Calculated properties

[LDA+U, by the generalised Bloch theorem] MnZn₃O₄ [P3m1]: energy lowering from the most stable collinear to a spiral spin structure, calculated with generalised Bloch boundary conditions = 10.8 meV per magnetic atom, spin-spiral period from the generalized Bloch theorem = 5.0 angstrom
[LDA, by the generalised Bloch theorem] MnSrGe [Amm2]: energy lowering from the most stable collinear to a spiral spin structure, calculated with generalised Bloch boundary conditions = 0.0 meV per magnetic atom